Simulation summary

crystal & space group & functional & remark & bulk modulus B [GPa] & experimental value \\
\hline
SrCd$_{2}$N$_{2}$ & P-3m1 & GGA-PBEsol & - & 99 & - \\
Ga5Al2P5Sb2 & R3m & MACE-MPA-0 (machine-learned potential) & - & 69 & - \\
SmHfSi & I4/mmm & SevenNet-l3i5 (machine-learned potential) & - & 80 & - \\
TiCo3 & I4/mmm & r²SCAN & doubtful & 181 & - \\
Ba$_{4}$SrPbN$_{2}$Bi$_{2}$ & Cmmm & r²SCAN & - & 43 & - \\
Sr$_{2}$ZnH$_{6}$ & P-3m1 & SevenNet-0 (machine-learned potential) & - & 38 & - \\
ThBi & P63/mmc & SOGGA11 & - & 70 & - \\
SC16 GaAs & - & PET-OMAD-S (machine-learned potential) & - & 60 & GaAs (zincblende, F-43m): bulk modulus 75.5 GPa (300 K) \\